With r²SCAN, we obtain for the nitrogen-nitrogen pair (N_i–N_i) in hexagonal GaN (charge 0, C1 symmetry, local vibrational mode: the 2nd highest of 7 found about its light atoms, mainly a stretch of N-N) a Δω_harm (¹⁴N → ¹⁵N at both defect N sites) of -21.6 cm-1 and a ¹⁴N → ¹⁵N isotope shift of the harmonic frequency for an N atom 1.36 Å from the defect N atom of -16.1 cm-1.
Calculations on the hydrogen-hydrogen pair (H_i–H_i) in zincblende AlAs (charge 0, nearly D2d symmetry, local vibrational mode: the 2nd highest of 3, mainly a rattling of the whole H2 molecule, 2-fold degenerate) with r²SCAN yield a harmonic isotopic wavenumber shift for H → D substitution at both H sites of the defect of -200.9 cm-1 and a harmonic isotopic frequency ratio ω_H/ωD (D substituted at both H sites of the defect) of 1.401.